First-principles data

Crystal  Space group  Case  Theory  Remark  Formation energy with Fermi level in mid gap [eV]
Cd2ZnO3  Imm2  Dy on Cd's site, in the growth that favours it most  r²SCAN with HSE06 band edges  further charges may be stable; Its formation energy is below zero at every Fermi level, so either the crystal takes up this defect in bulk, or a competing phase that would limit it isn't listed  -0.96